compound & symmetry & case & method & remark & energy relative to the unstrained cell [meV/atom] & mean in-plane stress, positive in tension [GPa] \\
\hline
nickel monoxide (NiO) & Fm-3m & ε_biax = +0.75% in the (001) plane & DFT (LDA) & not the ground state; doubtful & -0.962 & 2.682 \\